Calculated properties

MN12-SX predicts that YPtNiIn (P6_3mc) has a density of states N(E) averaged over approximately EF ± 0.4 eV of 0.468 states/eV per atom.
DFT-LDA gives MgCu2SnS4 (P-42m) a formation energy per atom of -0.71 eV per atom.